1. Lu2InGe [Amm2]: AM05 DOS near E$_F$ (about ±0.2 eV) 0.567 states/eV per atom, average Fermi velocity 4.335 10⁵ m/s
2. Cd2Be2SSe3 [P3m1]: DFT (PBEsol) ΔE$_f$ -0.63 eV/atom
3. ZrMo2VSi4 [Pmm2]: AM05 computed band gap 0.00 eV
4. Rb2Ag2ThS4 [C2/m]: DFT (r2SCAN) cell volume per atom 26.6 Å^3/atom
5. CaBaPH [P6$_3$mc, No. 186]: DFT (PBEsol) cell volume per atom 25.6 Å^3/atom
6. antimony trifluoride (SbF$_3$) [Ama2, No. 40], external pressure of 1.5 GPa: r²SCAN+D3(BJ) lowest ω$_{opt}$(Γ) (< 0 if imaginary) 61.51 cm⁻¹
7. K$_3$TeH [Pm$\bar{3}$m, No. 221]: HSE12 computed direct band gap 4.293 eV
8. In$_2$Sc$_3$YN$_6$ [P2/m, No. 10]: DFT (r2SCAN) lowest ω$_{opt}$(Γ) (< 0 if imaginary) 113.9 cm⁻¹, directionally averaged lattice thermal conductivity κ$_L$ at 300 K 9.261 W/mK, orientation-averaged phonon thermal conductivity at 300 K for isotopically pure material 9.265 W/mK